First-principles data

| crystal | symmetry | method | result |
|---|---|---|---|
| TiHfS₆ | No. 6 | r²SCAN+rVV10 | stiffness matrix element C46 0.9 GPa |
| Nb2O2F3 | C2/c | r2SCAN meta-GGA | number of electrons in occupied 4d states per Nb atom 2.9; normalized first moment of the occupied Nb 4d projected density of states about the VBM -4.25 eV; number of electrons in occupied 2p states per O atom 4.8; normalized first moment of the occupied O 2p projected density of states about the VBM -5.71 eV; number of electrons in occupied 2p states per F atom 5.6; normalized first moment of the occupied F 2p projected density of states about the VBM -6.69 eV |
| BaPdAuGe2 | P4/nmm | r2SCAN meta-GGA | ε2^inter(3 eV) 6.1; ε2^inter(5 eV) 6.7 |
| ZnLa₆Se₅ | No. 12 | r²SCAN+rVV10 | E_form -1.93 eV per atom |